According to r2SCAN+rVV10, a Cl atom (bonded to W, and to 2 Rh of the surface; one of 2 alike) of intact adsorbed WCl6 on clean Rh(111) surface (θ = 1.01 nm⁻²) (remark: at best metastable, as a reacted form is lower) has a d(Cl–W) of 2.57 angstrom, a minimum Cl–Rh bond distance to the substrate of 2.35 angstrom, a distance from Cl to the farthest surface Rh atom bonded to it of 2.41 angstrom and a Δz above the uppermost heavy atom of the adsorbate-free surface of 2.0 angstrom.